First-principles data

DFT (LDA) run on Nb3Co (Fm-3m) finished: DOS near EF (about ±0.2 eV) = 0.837 states/eV per atom, avg. Fermi velocity vF = 3.157 10⁵ m/s, modulus of rigidity (Hill average) = 83.70 GPa, VRH Young's modulus = 222.2 GPa, stiffness matrix element C11 = 355.2 GPa, stiffness matrix element C12 = 144.2 GPa
SCAN run on Mn2PtGe (P4/mmm) finished: DOS near EF (about ±0.2 eV) = 0.540 states/eV per atom, avg. Fermi velocity vF = 4.796 10⁵ m/s, degree of spin polarisation around EF = 4.93 %, largest on-site spin moment = 3.902 μ_B